Q: What does PBEsol give for HfAu2 in I4/mmm (at 9 GPa)?
A: The lowest optical phonon at the zone centre (negative if imaginary) is 113.6 cm⁻¹.

Task: estimate the MACE-MPA-0 (machine-learned potential) result for TiGe3 in Cmcm.
Answer: lowest optical phonon at the zone centre (negative if imaginary) 63.26 cm⁻¹

Q: What does GAM give for Mg₂PAs₃ in No. 36?
A: The lowest optical phonon at the zone centre (negative if imaginary) is 52.75 cm⁻¹.

Task: estimate the PBEsol result for Li₂MgSiS₂Te₂ in No. 5.
Answer: lowest optical phonon at the zone centre (negative if imaginary) 59.13 cm⁻¹

Task: estimate the PET-OMat-S (machine-learned potential) result for MoTaNb₂W₄ in No. 12.
Answer: lowest optical phonon at the zone centre (negative if imaginary) 136.5 cm⁻¹

Task: estimate the MACE-MPA-0 (machine-learned potential) result for Sc₄RhPd₂Ga in No. 166.
Answer: lowest optical phonon at the zone centre (negative if imaginary) 66.65 cm⁻¹

Q: What does PET-OMat-S+D3(BJ) (machine-learned potential) give for Hg₄MgSe₄Te in No. 44?
A: The lowest optical phonon at the zone centre (negative if imaginary) is 16.01 cm⁻¹.

Q: What does r²SCAN give for Hg₆TeS₅ in No. 157?
A: The lowest optical phonon at the zone centre (negative if imaginary) is 19.69 cm⁻¹.

Task: estimate the MACE-MPA-0+D3(BJ) (machine-learned potential) result for As₆S₂Te₇ in No. 12.
Answer: lowest optical phonon at the zone centre (negative if imaginary) -86.23 cm⁻¹

Task: estimate the PET-OMat-S (machine-learned potential) result for Nb₆Mn₇ in No. 166.
Answer: lowest optical phonon at the zone centre (negative if imaginary) 73.04 cm⁻¹

Task: estimate the r²SCAN+D3(BJ) result for C₂₈H₂₂O₂S₄ in No. 14 (under 3 GPa pressure).
Answer: lowest optical phonon at the zone centre (negative if imaginary) 12.91 cm⁻¹

Q: What does PBEsol give for LiTiPt₂ in No. 123?
A: The lowest optical phonon at the zone centre (negative if imaginary) is 107.1 cm⁻¹.